Calculated properties

[r²SCAN] TlInNb2S4Se4, sheet: theoretical band gap = 0.00 eV
[GGA-PBEsol] LaGa₂ [P6/mmm], (0001) in-plane biaxial strain of -0.75%: lowest optical phonon at the zone centre (negative if imaginary) = 50.37 cm⁻¹